## Ni2Si in Pnma, interstitial Ar, most stable site, Ar takes a site of Si and pushes that atom out, Ar next to 9 Ni and 1 Si, host Si/Ni displaced off the lattice sites
r2SCAN meta-GGA results
shortest argon-nickel distance: 2.29 angstrom
shortest argon-silicon distance: 2.70 angstrom
distance from Ar to the nearest ideal Si lattice site (vacant): 0.45 angstrom
shortest Ar–V_Ni distance: 2.8 angstrom

## pristine (100) face of TiC, ordered monolayer of the amine C12H27N (R-NH2 → RNH2*, R = dodecyl), molecules packed at 4.29 per nm², 2 to a cell
r2SCAN+rVV10 on rev-vdW-DF2 geometries results
remark: this kind of calculation missed its lab check; such changes were mostly too negative
change in work function after coating (Δφ): -2.34 eV

## monoclinic HfO2 in P21/c, N on O's site next to a vacancy of O, on the O site with 4 Hf neighbours at a mean 2.20 Å and the O site with 3 Hf neighbours at a mean 2.08 Å, net spin 1 μB at charge +2 and 0 μB at charge +1, in a metastable form at charge +2
HSE06 hybrid DFT results
remark: one charge is never the lowest (negative U); such values missed their lab check
Franck–Condon energy E_FC in final charge state +2, from the ground-state geometry of initial charge state +1: 1.09 eV
mean number of phonons emitted (Huang–Rhys factor) on relaxing in charge state +2 from the charge +1 geometry: 38
effective phonon energy at charge +2, +2/+1 configuration coordinate: 23 meV
Franck–Condon energy E_FC in final charge state +1, from the ground-state geometry of initial charge state +2: 1.30 eV
mean number of phonons emitted (Huang–Rhys factor) on relaxing in charge state +1 from the charge +2 geometry: 42
effective phonon energy at charge +1, +2/+1 configuration coordinate: 26 meV

## monoclinic ZrO2, F_O-F_O associate, charge +1, spin 1/2, on the O site with 3 Zr at a mean 2.09 Å and the O site with 3 Zr at a mean 2.09 Å, about C1 symmetry, nucleus: Zr with 5 O at 2.11 to 2.20 Å and 2 F at 2.21 Å, with the most spin
PBEsol on HSE06 geometries results
remark: not checked against measurements
⁹¹Zr quadrupole coupling constant C_Q: -34.6 MHz

## amorphous In-Ga-Zn-O (In:Ga:Zn = 2:1:3), O atom (neighbours Ga at 1.85 Å (which has 4 O), In at 2.03 Å (4 O), In at 2.18 Å (5 O); 2.21 Å from the defect) at an O vacancy (charge +2; the missing O was bonded to 3 In and 1 Ga; nearest metals In at 2.2 Å, In at 2.3 Å, In at 2.5 Å, Ga at 2.6 Å and Ga at 3.1 Å)
LAK ΔSCF on r2SCAN geometries results
remark: not checked against measurements; a learned potential made the glass; without the cell's charged background, about 0.2 eV higher per unit of positive charge
O 1s XPS binding energy shift vs. the mean over O atoms in the defect-free film: 0.51 eV

## HfZrO4 in Pc, Mg on Hf's site next to a vacancy of O, on the O site with 2 Hf + 1 Zr neighbours at a mean 2.11 Å, net spin 1 μB at charge +1 and 0 μB at charge 0
HISS results
remark: one charge is never the lowest (negative U); the host also self-traps holes; such values missed their lab check
vertical photoionization energy for hole emission from charge state +1: 2.84 eV

## ordered Mg0.75Cd0.25Te in P-43m, P_Cd defect, ordered phase of the alloy
r2SCAN+rVV10 results
unpaired electron number in the q = +2 state: 1
unpaired electron number in the q = +1 state: 0.0
unpaired electron number in the q = 0 state: 1
unpaired electron number in the q = -1 state: 0.0
unpaired electron number in the q = -2 state: 1
unpaired electron number in the q = -3 state: 0.0

## HCOOH(ads) → HCOO(ads) + H(ads) on acetylacetonate-covered Rh(111) (1.3 ligands/nm²), 1.57 nm² cell, acac: acetylacetonate
optB88-vdW//rev-vdW-DF2 results
remark: the same calculation in rev-vdW-DF2 missed its lab check on clean surfaces' barriers; any barrier to entering the layer is left out
energy of the activated complex relative to the reactant in the gas phase: -0.46 eV

## reaction of SnClI3 with HI to form SnI4 and HCl in the gas phase
ωB97X-D3(BJ) results
entropy of activation at 298 K and 1 bar (singlet pathway, from separated reactants): -146.9 J/(mol K)
zero-point energy correction to the activation enthalpy from separated reactants (singlet pathway): -2.9 kJ/mol

## W in Pm-3n, Rh diffusing by the vacancy mechanism, W-site substitutional–vacancy pair, vacancy also on the W site
optB86b-vdW on r2SCAN geometries results
remark: not checked against measurements
migration energy for three-dimensional diffusion: 3.11 eV
highest saddle-point energy for solute jumps, relative to the most stable solute–vacancy pair: 2.80 eV
impurity–vacancy binding energy (positive if attractive): 0.24 eV

## adsorbate-free Ru (0001) facet, Br atom (bonded to Si, and to Ru of the surface; one of 3 alike) of intact adsorbed SiBr4, coverage 0.99 × 10¹⁴ cm⁻²
r2SCAN on r2SCAN+rVV10 geometries results
remark: at best metastable, as a reacted form is lower
Br Bader charge (ground state): -0.56 e
final-state partial charge on Br from Bader analysis, including the charge of the core hole: -0.06 e
extra electrons in the adsorbate's Bader volumes with the core hole relative to the ground state (overestimate of charge transfer): 0.80

## wurtzite GaN in P63mc, P on N's site next to P on N's site, charge 0, Cs symmetry, local vibrational mode: the 4th highest of 4, in a phonon gap
r2SCAN meta-GGA results
remark: its lab check passed, but had no case like this
ω_harm: 467 cm-1

## Br/GaAs(110) with 11.8 Br atoms nm⁻² adsorbed on the originally clean surface, lateral cell area of 1.35 nm²
r2SCAN+rVV10 results
remark: a rebuilt layer, which a real surface needn't reach
mean net atomic charge (Bader) of added Br with 2 Ga neighbours: -0.51 e
d(Br-Ga), mean for added Br bonded to 2 Ga: 2.514 angstrom

## C in Fd-3m, Se on C's site, net spin 0 μB at charge +2 and 1 μB at charge +1
r2SCAN meta-GGA results
remark: this method missed its lab check
charge-state transition level (2+/+) referenced to the VBM: 2.31 eV
charge-state transition level (2+/+) under the CBM: 2.05 eV

## amorphous In-Ga-Zn-O (In:Ga:Zn = 1:2:1), Ga atom (neighbours O at 1.84, 1.89 and 1.91 Å; H at 1.55 Å; nearest metal Zn at 2.95 Å; 1.55 Å from the defect) at an O vacancy holding one H (charge +1; as H on metal; the missing O was bonded to 1 In and 2 Ga; nearest metals Ga at 1.8 Å, Ga at 2.2 Å, In at 3.3 Å, In at 3.4 Å and Ga at 3.5 Å)
HSE06 ΔSCF on r2SCAN geometries results
remark: not checked against measurements; a learned potential made the glass; without the cell's charged background, about 0.2 eV higher per unit of positive charge
Ga 2p XPS binding energy shift vs. the mean over Ga atoms in the defect-free film: -0.15 eV

## the reaction 5 Ti(CH3)Cl3(g) + 18 SiH4(g) → Ti5Si3(s) + 15 SiH3Cl(g) + 11 H2(g) + 5 CH4(g)
r2SCAN+rVV10//rev-vdW-DF2 results
remark: this method missed its lab check, putting depositions too far uphill
reaction energy from total electronic energies: -3.26 eV
reaction Gibbs energy at 200 °C with all gaseous species at partial pressures of 1 bar: -6.87 eV
reaction Gibbs energy at 300 °C with all gaseous species at partial pressures of 1 bar: -7.65 eV
reaction Gibbs energy at 400 °C with all gaseous species at partial pressures of 1 bar: -8.47 eV

## WO3 in the amorphous state, one He atom
rev-vdW-DF2 on r2SCAN+rVV10 geometries results
remark: not checked against measurements; a learned potential made the glass; its cells are open ones, with large voids; in some cells counted from a lower form of the glass
solution energy at the most stable site (relative to the free gas, negative if bound, median of 3 cells): -0.03 eV

## aqueous Cd(OH)(H2O)2-TeH + HBr reaction (Cd–Te cleavage, CdTe cluster model), 1 M pre-complexed etchant, +3 explicit H2O, new metal-ligand bond forms first
ωB97M-V/SMD//B3LYP-D4 results
remark: this method missed its lab check; the change with temperature is unreliable; the metal has fewer neighbors than in many solids, so may react far more easily than its film; the metal may hold too few waters; ωB97M-V's barriers on metals are below measured ones
free energy of activation ΔG_act (80 °C, max. rise from reactants or any prior minimum): 48.3 kJ/mol
log10 of the per-bond transition state theory rate in s⁻¹ at 80 °C with 1 M preformed etchant complex: 5.7

## bare (110)-oriented Mo, band of the antisymmetric Mo-C stretch of CH2 bonded to three Mo (one mode per cell) at the reacting site after the step Me* → CH2* + H* (earlier: Me is adsorbed alone), lateral cell size 1.1 nm²
r2SCAN+rVV10 results
remark: the product may have lower forms
average interatomic distance in the bonds that stretch: 2.184 angstrom
Cartesian harmonic force constant k coupling the two atoms along their bond: 5.9 eV/Å²

## step Ir(CH2CHCH2)3* + H* → Ir(CH2CHCH2)2* + CH3CHCH2* on Ir(211) with a preadsorbed H coverage of 5.5 nm⁻², simulation cell of 1.82 nm² in the surface plane
harmonic transition-state theory on optB88-vdW//rev-vdW-DF2 results
remark: the same calculation in rev-vdW-DF2 missed its lab check on clean surfaces' barriers; only an estimate, as no saddle converged; may be too fast, as any rise to the separated fragments isn't counted
log10(k_f/s⁻¹) at 200 °C, per site at unit coverages: 0.9
log10(k_f/s⁻¹) at 300 °C, per site at unit coverages: 3.0
log10(k_f/s⁻¹) at 400 °C, per site at unit coverages: 4.4

## CoSi in P213, cobalt atoms randomly occupying silicon lattice sites, 6% Si-site defects, equivalent to 3.1 in every 100 lattice sites, spins initialized ferromagnetically
DFT (PBEsol) results
typical Si–Si NN distance: 2.69 angstrom
typical nearest-neighbor distance from Si to Co: 2.29 angstrom
typical Co–Co NN distance: 2.64 angstrom

## Cu(110) with adsorbed ZrCl4 and no other surface species or termination layer, intact molecule, surface coverage 0.93 nm^-2
rev-vdW-DF2 results
remark: the same calculation in r2SCAN+rVV10 missed its lab check
adsorption energy E_ads (negative = exothermic): -2.08 eV

## monoclinic Ga2O3, Fe_Ga-Zn_Ga associate, charge +2, spin 3, on the Ga site with 4 O at a mean 1.84 Å and the Ga site with 6 O at a mean 2.00 Å, about C1 symmetry
HSE06 hybrid DFT results
remark: the ground state is unsure
total spin-up minus spin-down population of the Fe atoms: 3.61 electrons
total spin-up minus spin-down population of the Ga atoms: -0.01 electrons
total spin-up minus spin-down population of the O atoms: 2.40 electrons
total spin-up minus spin-down population of the Zn atoms: 0.01 electrons

## amorphous In-Ga-Zn-O (In:Ga:Zn = 5:1:3), O atom (bonded to 1 In and 2 Ga; 3.12 Å from the defect) at an O vacancy with one H 2.4 Å away (charge -1; as H on metal; the missing O was bonded to 2 In, 1 Ga and 1 Zn; the metals nearest to the vacant site are In at 1.5 Å, In at 1.8 Å, Zn at 2.6 Å, Ga at 2.9 Å and Zn at 3.7 Å)
r2SCAN meta-GGA results
remark: such values missed their lab check; a learned potential made the glass; it may ionize in a larger cell; metals trap two of the electrons, and in HSE06 such forms are almost never as stable as charge +1
C_Q(¹⁷O): 5.20 MHz
EFG asymmetry parameter η: 0.26

## non-crystalline Ga-Zn oxide of metal composition Ga:Zn = 1:5, O atom (neighbours Zn at 1.92 Å (which has 3 O), Zn at 1.99 Å (4 O), Zn at 2.00 Å (4 O), Zn at 2.06 Å (3 O); 2.91 Å from the defect) at an O vacancy holding two H (charge 0; as two H on metals; the missing O was bonded to 2 Ga and 1 Zn; nearest metals Ga at 1.8 Å, Zn at 2.0 Å, Ga at 2.8 Å, Zn at 3.2 Å and Zn at 3.3 Å)
LAK on r2SCAN geometries results
remark: such values missed their lab check; a learned potential made the glass; includes a lasting rearrangement of the glass; the sign means little, as η is near 1
C_Q(¹⁷O): -2.25 MHz
EFG asymmetry parameter η: 0.99

## a Si vacancy near the interface of SiO2 on Si0.5Ge0.5(001) strained to Si, 2.2 Å into the Si0.5Ge0.5 from interface 1, at a site bonded to 2 Ge + 2 Si
TASK results
remark: one site in one model; not converged with the cell's size; the same calculation in HSE06 missed its lab check
U_eff (q = -1): 0.37 eV

## reaction Si3H8* → SiH3SiH2* + SiH3* on Si-terminated C54-TiSi2(111) precovered with 3.9 (Cp) per nm², simulation cell of 1.82 nm² in the surface plane
harmonic transition-state theory on RPBE//rev-vdW-DF2 results
remark: it may split as it lands; the layer has a lower arrangement that the search missed; the saddle has no imaginary mode on a rigid slab; the layer rearranges into a higher form than its reference, and a lower one may exist; DFT didn't follow the whole path; the reactant is unbound in this method, so this means little
lg(k_fwd/s⁻¹) at 200 °C: -27.7
lg(k_fwd/s⁻¹) at 300 °C: -21.2
lg(k_fwd/s⁻¹) at 400 °C: -16.6

## S migration toward the Al/Rh-terminated (110) face of RhAl from just beneath it, 1.3 S/nm², subsurface (2.15–4.3 Å) → surface, most stable sites
BEEF-vdW on rescaled rev-vdW-DF2 geometries results
remark: not checked against measurements; metastable, as a structure with a displaced host atom lies lower; the saddle leads to a state with a displaced host atom
ZPE-uncorrected overall barrier: 0.12 eV

## excess Ni atom in a SiC:H dielectric with 42% H, in the +2 charge state, mean over the most stable site of each cell
r2SCAN meta-GGA results
remark: this method missed its lab check; the glass is a bond-switching model
nearest-neighbour distance from Ni: 1.56 angstrom

## gaseous Al2(OSiMe3)2Cl4, from the crystal structure (P21/c, Z = 2, primitive cell)
rev-vdW-DF2 results
lowest harmonic vibrational frequency: 19 cm-1

## the reaction CHNC* → CH* + CN* on Al/Ru-terminated RuAl(110)
harmonic transition-state theory on RPBE//rev-vdW-DF2 results
lg(k_fwd/s⁻¹) at 200 °C: 8.2
lg(k_fwd/s⁻¹) at 300 °C: 9.0
lg(k_fwd/s⁻¹) at 400 °C: 9.6
log10(k_rev/s⁻¹) at 300 °C, per site at unit coverages: 1.4

## Si-for-Se substitution in a freestanding monolayer of GaSe
r2SCAN+rVV10 results
stable charge state at midgap Fermi level: 0.00 e